crystal & space group & theory & CIELAB lightness L* & a* & CIELAB b* (+ yellow, − blue) & CIELAB chroma \\
\hline
ThSi2-type BaGe2 & I41/amd & r2SCAN meta-GGA & 67 & 8 & -2 & 9 \\